- ordered ScGa0.5Al1.5 (space group Pmm2, no. 25): DFT-PBEsol longitudinal speed of sound in a polycrystal 6.955 km/s, transverse speed of sound in a polycrystal 4.292 km/s, elastic Debye temperature 541.3 K
- Cd2MnI5Cl (space group Cm, no. 8), +3% uniaxial deformation along [100]: LDA+U net magnetic moment 0.56 μB/atom
- Sn2PtS5Se (space group P3m1, no. 156): TASK theoretical smallest direct gap 1.974 eV
- RbAgSe (space group P63/mmc), on the lattice of RbAgS: evGW@r2SCAN theoretical band gap 1.10 eV